DFT results

At the MS2 level, Sc2Ge2S5 [P-3m1] shows a calculated smallest direct gap of 1.067 eV.

At the HSE03 level, the (11-20) facet of TiSiC2 [R3m, #160] (thickness t = 9.6 Å) shows a calculated smallest direct gap of 1.554 eV.